DFT results

interface of GaAs$_{0.625}$P$_{0.1875}$Sb$_{0.1875}$ with Ge$_{0.875}$Sn$_{0.125}$, strained to GaAs (110) by HSE06+SOC -> hole barrier from the first layer into the second -0.650 eV, calculated first layer's gap 1.22 eV, calculated second layer's gap 0.268 eV
BiScO3/KTaO3 on KTaO3(001) by a dielectric-dependent hybrid+SOC -> hole barrier from the first layer into the second 0.837 eV, calculated first layer's gap 3.52 eV, calculated second layer's gap 3.77 eV
β-Al0.75Ga1.25O3/β-Al1.25In0.25Ga0.5O3 on β-Ga2O3(001) by a dielectric-dependent hybrid+SOC (remark: this method failed a lab check: barrier for holes) -> hole barrier from the first layer into the second 0.194 eV
interface of Al$_{0.5625}$Ga$_{0.4375}$N with gallium nitride, strained to GaN (10−10) by HSE06+SOC (remark: this method failed a lab check: barrier for holes) -> hole barrier from the first layer into the second -0.337 eV
interface of Ge$_{0.875}$Sn$_{0.125}$ with Si$_{0.90625}$Sn$_{0.09375}$, strained to Ge$_{0.9375}$Sn$_{0.0625}$ (001) by HSE06+SOC -> hole barrier from the first layer into the second 0.547 eV, calculated second layer's gap 0.405 eV
interface of Zn$_{0.625}$Mg$_{0.375}$S$_{0.9375}$Te$_{0.0625}$ with Al$_{0.1875}$Ga$_{0.8125}$As, strained to GaAs (110) by HSE06+SOC -> hole barrier from the first layer into the second -1.37 eV, calculated first layer's gap 2.84 eV, calculated second layer's gap 1.53 eV
interface of La$_{0.5}$Bi$_{0.5}$InO$_{3}$ with barium titanate, strained to KTaO$_{3}$ (001) by a dielectric-dependent hybrid+SOC -> hole barrier from the first layer into the second 0.804 eV, calculated first layer's gap 4.02 eV, calculated second layer's gap 3.20 eV
interface of Al$_{0.1875}$Ga$_{0.8125}$N with In$_{0.125}$Al$_{0.5}$Ga$_{0.375}$N, strained to Al$_{0.1875}$Ga$_{0.8125}$N (0001) by HSE06+SOC (remark: this method failed a lab check: barrier for holes) -> hole barrier from the first layer into the second -0.0187 eV
interface of Zn$_{0.4375}$Mg$_{0.5625}$S$_{0.5625}$Te$_{0.4375}$ with indium phosphide, strained to InP (110) by HSE06+SOC -> hole barrier from the first layer into the second -0.330 eV, calculated first layer's gap 2.46 eV, calculated second layer's gap 1.38 eV
interface of aluminum antimonide with Hg$_{0.0625}$Zn$_{0.8125}$Cd$_{0.125}$Te, strained to AlSb (110) by HSE06+SOC -> hole barrier from the first layer into the second 0.336 eV, calculated first layer's gap 1.54 eV, calculated second layer's gap 1.65 eV
interface of β-Al$_{0.5}$Ga$_{1.5}$O$_{3}$ with β-Al$_{0.25}$In$_{0.25}$Ga$_{1.5}$O$_{3}$, strained to β-Ga$_{2}$O$_{3}$ (−201) by a dielectric-dependent hybrid+SOC (remark: this method failed a lab check: barrier for holes) -> hole barrier from the first layer into the second -0.101 eV
interface of CdS$_{0.625}$Se$_{0.375}$ with indium phosphide, strained to InP (110) by HSE06+SOC -> hole barrier from the first layer into the second -0.599 eV, calculated first layer's gap 1.75 eV, calculated second layer's gap 1.38 eV
interface of β-Al$_{0.25}$In$_{0.25}$Ga$_{1.5}$O$_{3}$ with β-Al$_{0.75}$In$_{0.5}$Ga$_{0.75}$O$_{3}$, strained to β-Ga$_{2}$O$_{3}$ (−201) by a dielectric-dependent hybrid+SOC (remark: this method failed a lab check: barrier for holes) -> hole barrier from the first layer into the second -0.164 eV
Hg0.25Mg0.75S0.875Te0.125/GaAs0.125P0.375Sb0.5 on InP(110) by HSE06+SOC -> hole barrier from the first layer into the second -1.44 eV, calculated first layer's gap 2.18 eV, calculated second layer's gap 0.898 eV
interface of BaSn$_{0.25}$Ti$_{0.75}$O$_{3}$ with Ba$_{0.5}$Sr$_{0.5}$TiO$_{3}$, strained to BaSn$_{0.25}$Ti$_{0.75}$O$_{3}$ (001) by a dielectric-dependent hybrid+SOC -> hole barrier from the first layer into the second -0.312 eV, calculated first layer's gap 3.47 eV, calculated second layer's gap 3.17 eV
interface of zinc oxide with Cd$_{0.125}$Zn$_{0.875}$O, strained to GaN (0001) by HSE06+SOC (remark: this method failed a lab check: barrier for holes) -> hole barrier from the first layer into the second -0.0449 eV
K0.5Ag0.5Ta0.5Nb0.5O3/SrTiO3 on K0.5Ag0.5Ta0.5Nb0.5O3(001) by a dielectric-dependent hybrid+SOC -> hole barrier from the first layer into the second 0.0170 eV, calculated first layer's gap 3.11 eV, calculated second layer's gap 3.40 eV
interface of β-Ga$_{2}$O$_{3}$ with β-AlIn$_{0.25}$Ga$_{0.75}$O$_{3}$, strained to β-AlIn$_{0.25}$Ga$_{0.75}$O$_{3}$ (−201) by a dielectric-dependent hybrid+SOC (remark: this method failed a lab check: barrier for holes) -> hole barrier from the first layer into the second 0.0245 eV
Hg0.3125Mg0.6875Se0.25Te0.75/In0.8125Al0.1875Sb on Cd0.3125Mg0.6875Te(110) by HSE06+SOC -> hole barrier from the first layer into the second -0.927 eV, calculated first layer's gap 1.41 eV, calculated second layer's gap 0.382 eV
interface of β-Al$_{0.75}$In$_{0.5}$Ga$_{0.75}$O$_{3}$ with β-Al$_{0.75}$In$_{0.25}$GaO$_{3}$, strained to β-Ga$_{2}$O$_{3}$ (−201) by a dielectric-dependent hybrid+SOC (remark: this method failed a lab check: barrier for holes) -> hole barrier from the first layer into the second 0.232 eV
interface of indium arsenide with MgSe$_{0.4375}$Te$_{0.5625}$, strained to InAs (110) by HSE06+SOC -> hole barrier from the first layer into the second 0.995 eV, calculated first layer's gap 0.300 eV, calculated second layer's gap 2.85 eV
interface of Al$_{0.5625}$Ga$_{0.4375}$N with Al$_{0.125}$Ga$_{0.875}$N, strained to GaN (10−10) by HSE06+SOC (remark: this method failed a lab check: barrier for holes) -> hole barrier from the first layer into the second -0.262 eV
interface of barium stannate with potassium niobate, strained to Ba$_{0.5}$Pb$_{0.5}$SnO$_{3}$ (001) by a dielectric-dependent hybrid+SOC -> hole barrier from the first layer into the second -0.634 eV, calculated first layer's gap 3.18 eV, calculated second layer's gap 2.69 eV
Sr0.5Pb0.5Zr0.75Hf0.25O3/KTa0.5Nb0.5O3 on KTa0.5Nb0.5O3(001) by a dielectric-dependent hybrid+SOC -> hole barrier from the first layer into the second 0.923 eV, calculated first layer's gap 3.96 eV, calculated second layer's gap 3.29 eV
AgNbO3/KNb0.25Sb0.75O3 interface, strained to BiAl0.75Lu0.25O3 (001) by a dielectric-dependent hybrid+SOC -> hole barrier from the first layer into the second 1.54 eV, calculated first layer's gap 2.08 eV, calculated second layer's gap 3.83 eV
interface of magnesium sulfide with Al$_{0.6875}$Ga$_{0.3125}$As, strained to Ge (110) by HSE06+SOC -> hole barrier from the first layer into the second -2.49 eV, calculated first layer's gap 4.53 eV, calculated second layer's gap 1.95 eV
In0.0625Ga0.9375N/Al0.3125Ga0.6875N on GaN(10−10) by HSE06+SOC (remark: this method failed a lab check: barrier for holes) -> hole barrier from the first layer into the second 0.254 eV
interface of strontium zirconate with BaHf$_{0.75}$Sn$_{0.25}$O$_{3}$, strained to BaHf$_{0.75}$Sn$_{0.25}$O$_{3}$ (001) by a dielectric-dependent hybrid+SOC -> hole barrier from the first layer into the second -0.0965 eV, calculated first layer's gap 5.87 eV, calculated second layer's gap 5.99 eV
interface of In$_{0.0625}$Al$_{0.25}$Ga$_{0.6875}$N with Al$_{0.1875}$Ga$_{0.8125}$N, strained to GaN (0001) by HSE06+SOC (remark: this method failed a lab check: barrier for holes) -> hole barrier from the first layer into the second 3.09e-05 eV
K0.5Ag0.5TaO3/KTaO3 on K0.5Ag0.5TaO3(001) by a dielectric-dependent hybrid+SOC -> hole barrier from the first layer into the second 0.307 eV, calculated first layer's gap 3.58 eV, calculated second layer's gap 3.81 eV
interface of Al$_{0.125}$Ga$_{0.875}$N with Al$_{0.5625}$Ga$_{0.4375}$N, strained to AlN (0001) by HSE06+SOC (remark: this method failed a lab check: barrier for holes) -> hole barrier from the first layer into the second 0.408 eV
interface of β-Al$_{0.25}$Ga$_{1.75}$O$_{3}$ with β-AlGaO$_{3}$, strained to β-Ga$_{2}$O$_{3}$ (001) by a dielectric-dependent hybrid+SOC (remark: this method failed a lab check: barrier for holes) -> hole barrier from the first layer into the second 0.0929 eV